Formula  Case  Method  Remark  Result
HfO2(-111) (monoclinic, hydroxylated, 2.3 terminal OH nm⁻² + 2.3 bridging OH nm⁻²)  C atom (in C5H5Ru; bonded to H, 2 C and Ru; one of 5 alike) of the adsorbed product of the step O-H* + RuCp2 → O-Ru(C5H5)* + CpH, coverage = 0.76/nm2  r²SCAN on r²SCAN+rVV10 geometries  the product may have lower forms  ground-state Bader charge of C -0.16 e; final-state partial charge on C from Bader analysis, including the charge of the core hole -1.21 e; Bader electrons gained by the adsorbate upon core-hole creation (overestimates the charge transfer) 0.30; difference between the highest and lowest initial-state C 1s shifts of like atoms 0.27 eV
ligand exchange reaction [Ga(H2O)6]³⁺ + CHO2⁻ → [Ga(CHO2)(H2O)5]²⁺ + H2O in water  ligand, in any protonation state: formate  ωB97M-V/SMD//B3LYP-D4 with 12 explicit outer waters plus a DLPNO-CCSD(T) correction found without them  the same calculation in ωB97M-V/SMD missed its lab check; the method's mean absolute error on like measurements is 2.3 log units  base-10 logarithm of the binding constant K at 25 °C 3.1
In-Ga-O in the amorphous phase (In:Ga at. ratio 2:1)  O atom (bonded to 3 In at 2.05 to 2.15 Å), no defects, quench #2  DFT (r2SCAN)  such values missed their lab check; a learned potential made the glass  NQCC C_Q for ¹⁷O 4.46 MHz; quadrupolar asymmetry parameter η_Q 0.34
amorphous In-Ga-Zn oxide (In:Ga:Zn = 4:1:1)  In atom (with a share of the trapped electrons; neighbours O at 2.09, 2.18, 2.19 and 2.43 Å; nearest metal Zn at 2.64 Å; 1.78 Å from the defect) at an O vacancy holding one H (charge -1; as H on metal; the missing O was bonded to 2 In, 1 Ga and 1 Zn; nearest metals Zn at 1.8 Å, In at 1.8 Å, Zn at 2.5 Å, In at 2.7 Å and In at 3.5 Å)  HSE06 ΔSCF on r²SCAN geometries  not checked against measurements; a learned potential made the glass; it may ionize in a larger cell; metals trap two of the electrons, and in HSE06 such forms are almost never as stable as charge +1; without the cell's charged background, about 0.2 eV higher per unit of positive charge  In 3d core-level shift (CLS) from the mean In binding energy in the pristine film -0.60 eV
MoF2 adsorbed on Si-terminated Mo5Si3(110)  -  rev-vdW-DF2  -  net charge of the adsorbed species by Bader analysis -0.36 e; adsorption-induced work function change at a coverage of one adsorbate per 1.01 nm² 0.57 eV; maximum harmonic vibrational wavenumber of the adsorbate 624 cm-1
polar o-phase HfO2 (Pca2_1) doped with Sc on 6.25% of cation sites, with 1.56% of the O sites vacant for charge compensation and a further 3.12% vacant uncompensated  no applied stress, one quasirandom Hf30Sc2O61 supercell, single-domain homogeneous reversal by way of the T phase (P4_2/nmc)  r²SCAN+rVV10  -  average anion displacement during polarization switching, measured against the cations 0.556 Å; effective charge per anion over the polarization reversal path -1.94 e
gas-phase dissociative ionization e⁻ + HfH(NMe2) → HfH⁺ + NMe2 + 2 e⁻  -  ωB97M-V//ωB97X-D3(BJ)  not checked against measurements; the spin-orbit correction may lower a closed shell slightly too much; spin-contaminated  minimum energy thermochemically required for the reaction at 0 K 10.79 eV
clean molybdenum (110) surface  reaction Ru(tmm)(CO)3 → C7H5O3Ru* + H* (by C-H scission; Ru(tmm)(CO)3 = tricarbonyl(trimethylenemethane)ruthenium) at a full inhibitor layer of acetylacetone (enol) (bound by Hacac → C5H7O2* + ½ H2; 3.3 per nm²), less one molecule per cell,, in-plane cell area 1.54 nm²  r²SCAN+rVV10  not checked against measurements  transition-state energy referenced to the reactants at infinite separation 0.22 eV; energy barrier with respect to the adsorbed state 0.81 eV; ΔE_TS = E_TS(with inhibitor) − E_TS(without inhibitor), best site on each surface 5.41 eV; ΔE, separated reactants → adsorbed products -0.99 eV
4-layer stack of WSi2N4 in AbBcBbA BcCaCcB AbBcBbA BcCaCcB stacking  sites labeled bottom to top, uppercase for anions and lowercase for cations  optB86b-vdW  not checked against measurements  E_v vs. top-surface vacuum level -5.140 eV; CBM energy referenced to the top-surface vacuum level -3.233 eV
W at the (10-13)[1-210] symmetric tilt grain boundary in hcp Ru  solute coverage of 1.5 nm⁻²  DFT (r2SCAN)  this method missed its lab check  segregation energy at the most stable site, relative to the most stable site in bulk Ru (negative = bound) -0.28 eV
exit-channel complex of the gas-phase Hf(CH3O)4 + Si2H6 → HfH(CH3O)3 + CH3OSiH2SiH3 ligand exchange  multiplicity = 1  ωB97X-D3(BJ)  -  d(Si–O) for the bond formed by the reaction 1.74 Å; Si–O Mayer BO (bond made in the reaction) 0.79
gas-phase dissociative electron attachment e⁻ + SiCl3(NHtBu) → SiCl2(NHtBu) + Cl⁻  -  PBE0-D3(BJ)//ωB97X-D3(BJ)  not checked against measurements  minimum energy thermochemically required for the reaction at 0 K 1.11 eV